Simulation summary

| formula | symmetry | case | method | lowest optical phonon at the zone centre (negative if imaginary) [cm⁻¹] |
|---|---|---|---|---|
| TiNi$_{5}$P | P4/mmm | - | HSE06 | 153.8 |
| LiVTe2 | P63/mmc | +1% biaxial strain in the (0001) plane | HSE06 | 36.37 |